First-principles data

crystal  case  method  remark  result
hydroxylated α-cristobalite SiO2(101) with 4.9 single silanols per nm²  reaction O-H* + YCp3 → O-Y(C5H5)2* + CpH (first ligand exchange), 1.63 nm² cell  ωB97M-V//r²SCAN+rVV10  not checked against measurements  adsorption energy before reaction (negative if bound) -1.53 eV; reaction energy from separated reactants to separated products -0.77 eV; E(separated products, best site found) − E(separated reactants) -1.14 eV; ΔE_rxn from the separated reactants to the adsorbed products, prior to desorption -1.50 eV; energy of desorption of the gaseous product 0.73 eV
otherwise H-covered Si(001)-2×1  reaction SiH2Cl2(g) → SiH2Cl* + Cl* (dissociative adsorption; SiH2Cl goes to the Si atom and Cl to the Ge atom) at neighbouring atoms of two dimers in one row (bare Si and bare Ge), 2.36 nm² cell  RPBE//r²SCAN+rVV10  not checked against measurements  adsorption energy before reaction (negative if bound) 0.24 eV; ΔE_rxn from the separated reactants to the product -1.27 eV; E(product, best site found) − E(separated reactants) -1.61 eV
hydrogen-terminated silicon (111) with one Si-H bond per top-layer atom  etch step (*Si)3Si(OH) + HF(g) → (*Si)2SiF(OH) + *SiH (HF breaking the Si-Si back bond), 1.15 nm² cell  RPBE//r²SCAN+rVV10  not checked against measurements  reactant adsorption energy (negative if bound) -0.22 eV; reaction energy ΔE_r (product relative to isolated reactants) 0.01 eV
β-phase Si3N4(0001) with surface group densities of 6.0 nm⁻² (NH2) and 6.0 nm⁻² (NH)  reaction N-H* + Si(OEt)4 → N-Si(OEt)3* + EtOH (first ligand exchange), 1.50 nm² cell  rev-vdW-DF2//r²SCAN+rVV10  not checked against measurements  adsorption energy before reaction (negative if bound) -0.74 eV; reaction energy from separated reactants to separated products -0.08 eV; E(separated products, best site found) − E(separated reactants) -0.17 eV; ΔE_rxn from the separated reactants to the adsorbed products, prior to desorption -0.28 eV; energy of desorption of the gaseous product 0.20 eV
otherwise H-saturated Ge(110)  reaction GeCl4(g) → GeCl3* + Cl* (dissociative adsorption) at two bonded surface atoms (bare Ge and bare Ge), 1.36 nm² cell  RPBE//r²SCAN+rVV10  not checked against measurements  adsorption energy before reaction (negative if bound) 0.25 eV; ΔE_rxn from the separated reactants to the product -0.94 eV
H/In0.25Ga0.75N(000-1)  reaction Mg(C5H5)2(g) + H* → MgC5H5* + C5H6(g) (exchange with a surface group; the molecule's C atom bonds to the surface group's H atom, and the rest of the molecule stays on the surface) at a surface N atom, H on three top atoms in four, 1.11 nm² cell  r²SCAN+rVV10  not checked against measurements; one random arrangement of the alloy  adsorption energy before reaction (negative if bound) -1.17 eV; reaction energy from separated reactants to separated products 0.13 eV; ΔE_rxn from the separated reactants to the adsorbed products, prior to desorption -0.36 eV; energy of desorption of the gaseous product 0.49 eV
4H-SiC(0001) with single-bilayer steps and hydrogen passivation everywhere but the reaction site  reaction C3H8(g) → CH(CH3)2* + H* (dissociative adsorption; CH(CH3)2 goes to the Si atom and H to the C atom) at an atom of a step's edge and a top atom bonded to it (bare C and bare Si), 2.62 nm² cell  ωB97M-V//r²SCAN+rVV10  not checked against measurements  adsorption energy before reaction (negative if bound) -0.45 eV; ΔE_rxn from the separated reactants to the product -2.87 eV
clean GaP(110)  reaction AsH3(g) → AsH2* + H* (dissociative adsorption; AsH2 goes to the Ga atom and H to the P atom) at two bonded surface atoms (bare Ga and bare P), 1.25 nm² cell  rev-vdW-DF2//r²SCAN+rVV10  not checked against measurements  reactant adsorption energy (negative if bound) -0.59 eV; ΔE_rxn (separated reactants → product) -0.90 eV
amorphous HfO2 with 6.7 F per nm²  ligand transfer F* + SnCl4 → Cl* + SnFCl3, which hands Cl to a top Hf atom (originally bonded to 5 F and 1 O), 1.19 nm² cell  rev-vdW-DF2//r²SCAN+rVV10  not checked against measurements; one patch of a glass that a learned potential made; the surface is metastable, as it has a lower form  adsorption energy before reaction (negative if bound) -0.88 eV; reaction energy from the separated reactants to the separated products 0.59 eV; ΔE_rxn (separated reactants → adsorbed products, before desorption) -0.26 eV; ΔE_des of the gaseous product 0.85 eV
bare GaN(10-10)  etch step CH3F(g) → CH3 (on 1 N) + F (on 1 Ga) (CH3F breaking its C-F bond), 0.99 nm² cell  rev-vdW-DF2//r²SCAN+rVV10  not checked against measurements  reactant adsorption energy (negative if bound) -0.53 eV; reaction energy ΔE_r (product relative to isolated reactants) -2.70 eV